Computed values

Crystal, System, Method, Remark, Result
amorphous GaZnO_x (Ga/Zn = 2/1), "Ga atom (neighbours O at 1.83, 1.86 and 1.87 Å; nearest metal Zn at 2.77 Å; 1.63 Å from the defect) with the most spin in its sphere at an O vacancy (charge +1; the missing O was bonded to 3 Ga; nearest metals Ga at 1.6 Å, Ga at 1.9 Å, Ga at 2.2 Å, Zn at 3.4 Å and Ga at 3.5 Å)", LAK on r2SCAN geometries, not checked against measurements; a learned potential made the glass; the isotropic part lacks core polarization; this form is never the stable one in HSE06, ⁶⁹Ga isotropic hyperfine coupling constant 1319 MHz; ⁶⁹Ga hyperfine tensor principal component with the smallest absolute value 1254 MHz; intermediate-magnitude principal component of the gallium-69 hyperfine interaction 1257 MHz; ⁶⁹Ga HFC tensor principal value of greatest magnitude 1445 MHz
amorphous In-Ga-Zn-O (In:Ga:Zn = 2:3:1), "Ga atom (neighbours O at 1.87, 1.89 and 1.91 Å; nearest metal Ga at 3.12 Å; 1.83 Å from the defect) with the most spin in its sphere at an O vacancy (charge +1; the missing O was bonded to 2 In and 2 Ga; nearest metals Ga at 1.8 Å, Ga at 2.1 Å, In at 2.2 Å, In at 2.5 Å and Zn at 3.3 Å)", LAK on r2SCAN geometries, not checked against measurements; a learned potential made the glass; the isotropic part lacks core polarization; this form is never the stable one in HSE06, ⁶⁹Ga isotropic hyperfine coupling constant 2401 MHz; ⁶⁹Ga hyperfine tensor principal component with the smallest absolute value 2338 MHz; intermediate-magnitude principal component of the gallium-69 hyperfine interaction 2341 MHz; ⁶⁹Ga HFC tensor principal value of greatest magnitude 2524 MHz
amorphous In-Ga-Zn-O (In:Ga:Zn = 1:4:1), "Ga atom (neighbours O at 1.83, 1.86, 1.86 and 1.89 Å; nearest metal Ga at 2.82 Å; 2.0 Å from the defect) at an O vacancy (charge +1; the missing O was bonded to 1 In and 2 Ga; nearest metals Ga at 1.8 Å, Ga at 2.0 Å, In at 3.1 Å, Ga at 3.2 Å and Zn at 3.3 Å)", DFT (r2SCAN), not checked against measurements; a learned potential made the glass; this method's Ga and In couplings were 30 to 70% too small in two measured radicals; the isotropic part lacks core polarization; this form is never the stable one in HSE06, ⁶⁹Ga isotropic hyperfine coupling constant 103 MHz; ⁶⁹Ga hyperfine tensor principal component with the smallest absolute value 91.0 MHz; intermediate-magnitude principal component of the gallium-69 hyperfine interaction 94.0 MHz; ⁶⁹Ga HFC tensor principal value of greatest magnitude 125 MHz
amorphous Ga-Zn oxide (Ga:Zn = 5:1), "Ga atom (neighbours O at 1.81, 1.86 and 1.87 Å; H at 1.65 Å; nearest metal Ga at 2.72 Å; 1.65 Å from the defect) at an O vacancy holding one H (charge 0; as H on metal; the missing O was bonded to 2 Ga and 1 Zn; nearest metals Ga at 1.8 Å, Zn at 2.0 Å, Ga at 2.2 Å, Ga at 2.6 Å and Ga at 2.8 Å)", HSE06 on r2SCAN geometries, not checked against measurements; a learned potential made the glass; this method's Ga and In couplings were 30 to 70% too small in two measured radicals; the isotropic part lacks core polarization; this form is never the stable one in HSE06, ⁶⁹Ga isotropic hyperfine coupling constant 64.7 MHz; ⁶⁹Ga hyperfine tensor principal component with the smallest absolute value 50.8 MHz; intermediate-magnitude principal component of the gallium-69 hyperfine interaction 52.6 MHz; ⁶⁹Ga HFC tensor principal value of greatest magnitude 90.7 MHz
amorphous InGaO_x (In/Ga = 1/2), "Ga atom (neighbours O at 1.82, 1.87 and 1.90 Å; nearest metal Ga at 3.11 Å; 1.67 Å from the defect) with the most spin in its sphere at an O vacancy (charge +1; the missing O was bonded to 1 In and 2 Ga; nearest metals Ga at 1.7 Å, In at 2.1 Å, Ga at 2.5 Å, In at 3.1 Å and Ga at 3.6 Å)", HSE06 on r2SCAN geometries, not checked against measurements; a learned potential made the glass; this method's Ga and In couplings were 30 to 70% too small in two measured radicals; the isotropic part lacks core polarization; this form is never the stable one in HSE06, ⁶⁹Ga isotropic hyperfine coupling constant 1352 MHz; ⁶⁹Ga hyperfine tensor principal component with the smallest absolute value 1293 MHz; intermediate-magnitude principal component of the gallium-69 hyperfine interaction 1295 MHz; ⁶⁹Ga HFC tensor principal value of greatest magnitude 1469 MHz
amorphous InGaO_x (In/Ga = 1/1), "Ga atom (neighbours O at 1.87, 1.88 and 1.91 Å; nearest metal Ga at 3.19 Å; 1.82 Å from the defect) with the most spin in its sphere at an O vacancy (charge +1; the missing O was bonded to 3 In and 1 Ga; nearest metals Ga at 1.8 Å, In at 2.3 Å, In at 2.6 Å, In at 2.7 Å and Ga at 3.6 Å)", DFT (r2SCAN), not checked against measurements; a learned potential made the glass; this method's Ga and In couplings were 30 to 70% too small in two measured radicals; the isotropic part lacks core polarization; this form is never the stable one in HSE06, ⁶⁹Ga isotropic hyperfine coupling constant 2379 MHz; ⁶⁹Ga hyperfine tensor principal component with the smallest absolute value 2314 MHz; intermediate-magnitude principal component of the gallium-69 hyperfine interaction 2317 MHz; ⁶⁹Ga HFC tensor principal value of greatest magnitude 2507 MHz
amorphous In-Ga-Zn oxide (In:Ga:Zn = 1:3:6), "Ga atom (neighbours O at 1.78, 1.82 and 1.84 Å; nearest metal Ga at 2.62 Å; 5.09 Å from the defect) at an O vacancy (charge +1; the missing O was bonded to 1 Ga and 3 Zn; nearest metals Zn at 2.1 Å, Zn at 2.2 Å, Zn at 2.5 Å, Ga at 2.5 Å and Ga at 3.1 Å)", HSE06 on r2SCAN geometries, not checked against measurements; a learned potential made the glass; this method's Ga and In couplings were 30 to 70% too small in two measured radicals; the isotropic part lacks core polarization; this form is never the stable one in HSE06, ⁶⁹Ga isotropic hyperfine coupling constant 699 MHz; ⁶⁹Ga hyperfine tensor principal component with the smallest absolute value 631 MHz; intermediate-magnitude principal component of the gallium-69 hyperfine interaction 635 MHz; ⁶⁹Ga HFC tensor principal value of greatest magnitude 831 MHz
amorphous In-Ga-Zn oxide (In:Ga:Zn = 1:2:1), "Ga atom (neighbours O at 1.81, 1.85, 1.90 and 1.92 Å; nearest metal Ga at 2.73 Å; 4.51 Å from the defect) at an O vacancy (charge +1; the missing O was bonded to 1 In and 2 Ga; nearest metals In at 1.7 Å, Ga at 2.0 Å, Ga at 2.0 Å, Ga at 3.6 Å and Ga at 3.8 Å)", HSE06 on r2SCAN geometries, not checked against measurements; a learned potential made the glass; this method's Ga and In couplings were 30 to 70% too small in two measured radicals; the isotropic part lacks core polarization; this form is never the stable one in HSE06, ⁶⁹Ga isotropic hyperfine coupling constant 39.4 MHz; ⁶⁹Ga hyperfine tensor principal component with the smallest absolute value 37.8 MHz; intermediate-magnitude principal component of the gallium-69 hyperfine interaction 38.0 MHz; ⁶⁹Ga HFC tensor principal value of greatest magnitude 42.5 MHz
amorphous In-Ga-Zn-O (In:Ga:Zn = 1:3:2), metal with the most spin at an O vacancy (charge +1), DFT (r2SCAN), not checked against measurements; a learned potential made the glass; this method's Ga and In couplings were 30 to 70% too small in two measured radicals; the isotropic part lacks core polarization; such forms are almost never the stable ones; some sites may ionize in a larger cell, isotropic ⁶⁹Ga hyperfine coupling (mean over 25 sites where that is Ga) 1634 MHz; isotropic ⁶⁹Ga hyperfine coupling (lowest of 25 sites where that is Ga) 677 MHz; isotropic ⁶⁹Ga hyperfine coupling (highest of 25 sites where that is Ga) 2949 MHz; scatter (1σ) of the isotropic ⁶⁹Ga hyperfine coupling (over 25 sites where that is Ga) 705 MHz
low-density amorphous structure of InGaZnO₄ at 5.53 grams per cubic centimetre, "Ga atom (neighbours O at 1.84, 1.87, 1.88 and 1.90 Å; nearest metal Zn at 3.21 Å; 4.65 Å from the defect) at an O vacancy (charge +1; the missing O was bonded to 1 In, 1 Ga and 1 Zn; nearest metals Ga at 1.9 Å, In at 2.1 Å, Zn at 2.7 Å, Zn at 2.8 Å and Zn at 3.4 Å)", HSE06 on r2SCAN geometries, not checked against measurements; a learned potential made the glass; it may ionize in a larger cell; this method's Ga and In couplings were 30 to 70% too small in two measured radicals; the isotropic part lacks core polarization; this form is never the stable one in HSE06, ⁶⁹Ga isotropic hyperfine coupling constant 72.3 MHz; ⁶⁹Ga hyperfine tensor principal component with the smallest absolute value 70.2 MHz; intermediate-magnitude principal component of the gallium-69 hyperfine interaction 70.4 MHz; ⁶⁹Ga HFC tensor principal value of greatest magnitude 76.4 MHz
amorphous Ga₂O₃ (a-Ga₂O₃), "Ga atom (neighbours O at 1.88, 1.90, 1.95 and 2.08 Å; H at 1.59 Å; nearest metal Ga at 2.94 Å; 1.59 Å from the defect) at an O vacancy holding one H (charge 0; as H on metal; the missing O was bonded to 3 Ga; nearest metals Ga at 1.7 Å, Ga at 1.9 Å, Ga at 2.1 Å, Ga at 2.8 Å and Ga at 3.1 Å)", DFT (r2SCAN), not checked against measurements; a learned potential made the glass; this method's Ga and In couplings were 30 to 70% too small in two measured radicals; the isotropic part lacks core polarization; this form is never the stable one in HSE06, ⁶⁹Ga isotropic hyperfine coupling constant 165 MHz; ⁶⁹Ga hyperfine tensor principal component with the smallest absolute value 159 MHz; intermediate-magnitude principal component of the gallium-69 hyperfine interaction 159 MHz; ⁶⁹Ga HFC tensor principal value of greatest magnitude 177 MHz
amorphous Ga-Zn oxide (Ga:Zn = 1:1), "Ga atom (neighbours O at 1.79, 1.83 and 1.86 Å; nearest metal Zn at 2.69 Å; 1.68 Å from the defect) with the most spin in its sphere at an O vacancy (charge +1; the missing O was bonded to 2 Ga and 1 Zn; nearest metals Ga at 1.7 Å, Ga at 1.9 Å, Zn at 2.6 Å, Zn at 2.8 Å and Ga at 3.3 Å)", LAK on r2SCAN geometries, not checked against measurements; a learned potential made the glass; it may ionize in a larger cell; the isotropic part lacks core polarization; this form is never the stable one in HSE06, ⁶⁹Ga isotropic hyperfine coupling constant 1451 MHz; ⁶⁹Ga hyperfine tensor principal component with the smallest absolute value 1389 MHz; intermediate-magnitude principal component of the gallium-69 hyperfine interaction 1392 MHz; ⁶⁹Ga HFC tensor principal value of greatest magnitude 1573 MHz
amorphous In-Ga-Zn-O (In:Ga:Zn = 3:1:2), "Ga atom (neighbours O at 1.80, 1.85 and 1.87 Å; nearest metal Zn at 2.78 Å; 1.67 Å from the defect) with the most spin in its sphere at an O vacancy (charge +1; the missing O was bonded to 2 In and 1 Ga; nearest metals Ga at 1.7 Å, In at 2.2 Å, In at 2.4 Å, Ga at 3.2 Å and Zn at 3.4 Å)", LAK on r2SCAN geometries, not checked against measurements; a learned potential made the glass; it may ionize in a larger cell; the isotropic part lacks core polarization; this form is never the stable one in HSE06, ⁶⁹Ga isotropic hyperfine coupling constant 1267 MHz; ⁶⁹Ga hyperfine tensor principal component with the smallest absolute value 1202 MHz; intermediate-magnitude principal component of the gallium-69 hyperfine interaction 1205 MHz; ⁶⁹Ga HFC tensor principal value of greatest magnitude 1393 MHz
amorphous InGaO_x (In/Ga = 1/5), "Ga atom (neighbours O at 1.85, 1.85, 1.86 and 1.93 Å; nearest metal Ga at 3.05 Å; 4.61 Å from the defect) at an O vacancy (charge +1; the missing O was bonded to 1 In and 2 Ga; nearest metals Ga at 1.8 Å, Ga at 2.0 Å, In at 2.1 Å, Ga at 3.6 Å and Ga at 3.6 Å)", DFT (r2SCAN), not checked against measurements; a learned potential made the glass; this method's Ga and In couplings were 30 to 70% too small in two measured radicals; the isotropic part lacks core polarization; this form is never the stable one in HSE06, ⁶⁹Ga isotropic hyperfine coupling constant 58.4 MHz; ⁶⁹Ga hyperfine tensor principal component with the smallest absolute value 55.5 MHz; intermediate-magnitude principal component of the gallium-69 hyperfine interaction 56.0 MHz; ⁶⁹Ga HFC tensor principal value of greatest magnitude 63.7 MHz
amorphous In-Ga-Zn-O (In:Ga:Zn = 1:1:2), "Ga atom (neighbours O at 1.82, 1.85 and 1.86 Å; nearest metal Ga at 3.04 Å; 1.89 Å from the defect) with the most spin in its sphere at an O vacancy holding one H (charge 0; as H on metal; the missing O was bonded to 2 Ga and 1 Zn; nearest metals Ga at 1.9 Å, Zn at 2.5 Å, Ga at 2.7 Å, Zn at 3.1 Å and Zn at 3.2 Å)", DFT (r2SCAN), not checked against measurements; a learned potential made the glass; this method's Ga and In couplings were 30 to 70% too small in two measured radicals; the isotropic part lacks core polarization; this form is never the stable one in HSE06, ⁶⁹Ga isotropic hyperfine coupling constant 2074 MHz; ⁶⁹Ga hyperfine tensor principal component with the smallest absolute value 2000 MHz; intermediate-magnitude principal component of the gallium-69 hyperfine interaction 2001 MHz; ⁶⁹Ga HFC tensor principal value of greatest magnitude 2221 MHz
amorphous In-Ga-Zn oxide (In:Ga:Zn = 1:1:4), "Ga atom (neighbours O at 1.81, 1.83 and 1.85 Å; nearest metal Zn at 2.80 Å; 1.88 Å from the defect) with the most spin in its sphere at an O vacancy (charge +1; the missing O was bonded to 1 Ga and 2 Zn; nearest metals Zn at 1.8 Å, Ga at 1.9 Å, Zn at 2.3 Å, Zn at 3.5 Å and Zn at 3.6 Å)", DFT (r2SCAN), not checked against measurements; a learned potential made the glass; this method's Ga and In couplings were 30 to 70% too small in two measured radicals; the isotropic part lacks core polarization; this form is never the stable one in HSE06, ⁶⁹Ga isotropic hyperfine coupling constant 949 MHz; ⁶⁹Ga hyperfine tensor principal component with the smallest absolute value 890 MHz; intermediate-magnitude principal component of the gallium-69 hyperfine interaction 894 MHz; ⁶⁹Ga HFC tensor principal value of greatest magnitude 1062 MHz